First-principles data

Formula; Symmetry; Method; Result
Ag3Ni3Sn2; Pmm2; PET-OMat-S (machine-learned potential); "Voigt–Reuss–Hill shear modulus 32.33 GPa; Young's modulus (Voigt–Reuss–Hill average) 88.34 GPa"
C3Si3Sn2; P3m1; PBEsol; computed energy band gap 0.00 eV